First-principles data

Tl₂ReCl₂Br₄ [No. 12] was studied in optB88-vdW (remark: not the ground state), where its maximum atom-resolved spin moment equals 2.237 Bohr magnetons.
A (110) slab of HfV₂O₆ [No. 12] (12.9-Å-thick slab) was studied in HISS, where its maximum atom-resolved spin moment equals 0.807 Bohr magnetons.